With HISS, we obtain for a N substitutional on Se in a sheet of SbSeCl (1 out of 10) (remark: doubtful) an electron affinity of 6.48 eV.
Calculations on a (100) slab of Y2Sc5N7 [C2/m] (thickness t = 10.2 Å) with DFT (LDA) yield an electron affinity of 2.85 eV.
With DFT (r2SCAN), we obtain for the (11-20) surface of KZnP [P63/mmc] (8.1 Å film) an electron affinity of 2.11 eV.
With rev-vdW-DF2, we obtain for a sheet of BiSbS2I2 [Pmn21] (2 layers) an electron affinity of 4.26 eV.
Calculations on a (110) slab of ordered Hf0.5Zr0.5O2 [I4_1/amd] (thickness t = 5.3 Å) with DFT-PBEsol yield an electron affinity of 2.06 eV.
Calculations on a (11-20) slab of NaLuSe2 [R-3m] (thickness t = 10.0 Å) with DFT-PBEsol yield an electron affinity of 3.10 eV.
Calculations on a two-dimensional (2D) nanosheet of Bi2Sb2S3Se3 with BEEF-vdW (remark: doubtful) yield an electron affinity of 4.72 eV.
Calculations on the (100) surface of RaCrS2 [P4/nmm] (9.2 Å film) with hybrid DFT (HSE06) (remark: doubtful) yield an electron affinity of 2.69 eV.